First-principles data

When a surface Cu atom (bonded to H and 8 Cu, and to Si of the adsorbate; 0.1 Å above the adsorbate-free surface's top heavy atom) beside reacted SiH2Cl2 (split into ClH2Si (on Cu) and Cl (on Cu)) on bare (100)-oriented copper surface (0.99 nm⁻² coverage) is calculated with r²SCAN on r²SCAN+rVV10 geometries (remark: other products may be lower), the net Bader charge of the copper atom in the ground state is 0.06 e and the atoms-in-molecules (AIM) charge on Cu with the core vacancy present and its charge counted is 0.56 e.